Crystal, Symmetry, Case, Theory, Result
tetragonal Ca3ScSi8, P-4m2, -, r2SCAN, K0 71 GPa
tetragonal ordered Cd0.5Zn0.5Te, I-42d, -, "derived from AMSET without the carriers' screening of phonons (r2SCAN's bands fitted to HSE06's, with spin-orbit coupling), and from the phonons' Boltzmann equation (r2SCAN)", peak p-type ZT at 900 K with the lattice thermal conductivity scaled from 300 K 0.645
Ba3(BO3)As, P63/mmc, -, DD-r2SCANH with spin-orbit coupling, DD-r2SCANH minimum direct gap minus fundamental gap 0.16 eV
orthorhombic Lu2BeO4, Pnma, -, r2SCAN, heat of formation -3.57 eV atom⁻¹
trigonal YZr2N3, P-3m1, spin-orbit: if heavy, linear response in r2SCAN, dimensionless e-ph coupling constant 0.63
orthorhombic Ac3Al2Sn2, Immm, -, "Meep, on r2SCAN+rVV10", ER of the wire-grid polarizer (WGP) at 248 nm 22.1 dB; pass-axis transmittance of the wire grid at 248 nm 48 %
rhombohedral SrBi2Te4, R-3m, -, perturbation theory (r2SCAN), ion-clamped dielectric constant passed to AMSET 13.7
eta-TiNi3, -, -, r2SCAN, imaginary part of the interband dielectric function averaged over 800–2500 nm 35.8; spectrally averaged (700–1350 nm) volume-normalised absorption of a small nanosphere in water 2.0 μm² per μm³; spectrally averaged (400–700 nm) volume-normalised absorption of a small nanosphere in water 7.0 μm² per μm³